Simulation summary

H-decorated V_P near the In-terminated interface of Al2O3 on InP(001), 2.0 Å deep in InP, from interface 1 at its cation-terminated top (001) face bordering Al2O3
functional: HSE
remark: one site in one model; includes a wider rearrangement of the stack; the passivant doesn't stay bonded at the defect; its depth differs with its charge; not checked against measurements
energy gained by binding H, relative to interstitial H 9.1 Å into InP, for EF at the InP valence-band edge: 0.61 eV
ΔEb (positive if bound) with respect to H_i 9.1 Å deep in the InP, EF at midgap(InP): 0.61 eV